DFT results

## bare Ir(111), N atom (bonded to C and W, and to Ir of the surface) of intact adsorbed W(NtBu)2(NMe2)2, coverage 0.63 per nm²
r²SCAN+rVV10 results
N-C bond distance: 1.50 Å
N-W bond distance: 1.85 Å
interatomic distance of the N-Ir bond (adsorbate to substrate): 2.16 Å
z coordinate relative to the highest non-hydrogen atom of the slab without adsorbate: 2.4 Å